{"formula": "Sc4Ir2Au", "sg": "R-3m, No. 166", "xc": "DFT (r2SCAN)", "states at Fermi level with spin-orbit coupling [per eV per atom]": 0.41}
{"formula": "La2AuZn7", "sg": "P-4m2, No. 115", "xc": "DFT (r2SCAN)", "states at Fermi level with spin-orbit coupling [per eV per atom]": 0.77}
{"formula": "HfNb2Al", "sg": "P21/m, No. 11", "xc": "DFT (r2SCAN)", "states at Fermi level with spin-orbit coupling [per eV per atom]": 0.79, "cohesive energy with spin-orbit coupling [eV/atom]": 5.80}
{"formula": "CaAu4Zn2Ga", "sg": "R-3m, No. 166", "xc": "DFT (r2SCAN)", "states at Fermi level with spin-orbit coupling [per eV per atom]": 0.34}
{"formula": "La8PtGa2", "sg": "C2/m, No. 12", "xc": "DFT (r2SCAN)", "states at Fermi level with spin-orbit coupling [per eV per atom]": 0.80}
{"formula": "RhPt4", "sg": "I4/m", "xc": "DFT (r2SCAN)", "states at Fermi level with spin-orbit coupling [per eV per atom]": 1.23, "cohesive energy with spin-orbit coupling [eV/atom]": 5.19}
{"formula": "SrPt3As", "sg": "I4mm, No. 107", "xc": "DFT (r2SCAN)", "states at Fermi level with spin-orbit coupling [per eV per atom]": 0.62}
{"formula": "KPaTe2", "sg": "R-3m, No. 166", "xc": "r²SCAN+rVV10", "states at Fermi level with spin-orbit coupling [per eV per atom]": 0.49}